Crystal & System & Method & Remark & Result \\
\hline
aqueous-phase reaction [TiO(H$_2$O)$_5$]²⁺ + C$_2$H$_5$NO$_2$ → [Ti(C$_2$H$_4$NO$_2$)(OH)(H$_2$O)$_3$]²⁺ + 2 H$_2$O & ligand, in any protonation state: acetohydroxamate & PBE0-D3(BJ)/SMD//B3LYP-D4 with no outer waters & not checked against measurements, and ωB97M-V/SMD's mean absolute error on binding constants is 9.3 log units & log K at 25 °C 5.5 \\
[CrO$_2$(OH)$_2$](aq) + H$_3$PO$_4$(aq) = [CrO$_3$(H$_3$PO$_4$)](aq) + H$_2$O & ligand, in any protonation state: phosphate & ωB97M-V/SMD//B3LYP-D4 with no outer waters & not checked against measurements, and ωB97M-V/SMD's mean absolute error on binding constants is 9.3 log units & log K at 25 °C -1.3; ΔG°_rxn(25 °C) 7.1 kJ mol⁻¹ \\
aqueous conversion of [Pt(OH)$_4$(H$_2$O)$_2$] and C$_2$H$_7$NO into [Pt(C$_2$H$_6$NO)(OH)$_3$(H$_2$O)] with elimination of 2 H$_2$O & ligand, in any protonation state: ethanolamine & ωB97M-V/SMD//B3LYP-D4 with 12 explicit outer waters & not checked against measurements, and ωB97M-V/SMD's mean absolute error on binding constants is 2.5 log units & log K at 25 °C 13.5; ΔG°_rxn(25 °C) -76.9 kJ mol⁻¹ \\
[NbO(H$_2$PO$_4$)(OH)$_2$(H$_2$O)$_2$](aq) + H$_3$PO$_4$(aq) = [NbO(H$_2$PO$_4$)$_2$(OH)(H$_2$O)$_2$](aq) + H$_2$O & ligand, in any protonation state: phosphate & r2SCAN-D4/SMD//B3LYP-D4 with 12 explicit outer waters & not checked against measurements, and ωB97M-V/SMD's mean absolute error on binding constants is 2.5 log units & log K at 25 °C 2.3 \\